| compound | symmetry | case | method | remark | result |
|---|---|---|---|---|---|
| AlF<sub>3</sub> | - | fluorine recoil atom, α-AlF<sub>3</sub>, CN = 2 (Al), 176 atoms, 0 K, knock-on ~3° off a bond direction, heading into the bonded neighbour, 3° from the closest bond, θ<sub>c</sub> = 124°, miss distance 0.1 Å to the Al atom 1.8 Å in front | r²SCAN molecular dynamics | not checked against measurements; the pseudopotentials are a few % off in the closest collision | E<sub>d</sub> (any lasting lattice damage) 53.8 eV; displacement threshold energy E<sub>d</sub> for creating a Frenkel pair of any atom 53.8 eV |
| Sb<sub>2</sub>Te<sub>3</sub> | - | antimony recoil atom, tetradymite structure, 6-fold coordinated by Te, 140-atom supercell at 0 K, r2SCAN+rVV10 lattice constants, recoil ~3° from [10-10] and 42° from a bond direction, impact parameter 2.1 Å with the Te atom 2.4 Å ahead | r²SCAN molecular dynamics | not checked against measurements | E<sub>d</sub> (any lasting lattice damage) 9.52 eV |
| BN | - | recoiling B atom, hexagonal BN structure, bonded to 3 N, 192-atom cell at 0 K, at r2SCAN+rVV10's lattice, kicked along [-0.46 -0.54 1 -0.4], 46° from pointing at a bonded neighbour, on a line that passes 1.0 Å from the N atom 1.0 Å ahead | r²SCAN molecular dynamics | not checked against measurements | E<sub>d</sub> (any lasting lattice damage) 23.7 eV; displacement threshold energy E<sub>d</sub> for creating a Frenkel pair of any atom 23.7 eV |
| GaSb | F-43m, no. 216 | gallium recoil atom, struck atom bonded to 4 Sb, 144 atoms per cell, 0 K, momentum transfer along [-1 0.15 0.55], 46° off the direction to a bonded atom, Sb lying 4.9 Å downrange at a lateral offset of 1.2 Å | r²SCAN molecular dynamics | not checked against measurements; the atoms were still rearranging at a trajectory's end | E<sub>d</sub> (any lasting lattice damage) 23.7 eV; displacement threshold energy E<sub>d</sub> for creating a Frenkel pair of any atom 26.0 eV |